Computed values

Cs$_{4}$Sn$_{3}$PbSb$_{4}$ (P3m1, no. 156); SevenNet-0 (machine-learned potential); volume 43.5 Å3/atom
MgCd4S2Se3 (R3m), -1.5% uniaxial strain along [0001]; Hartree-Fock; theoretical direct band gap 7.692 eV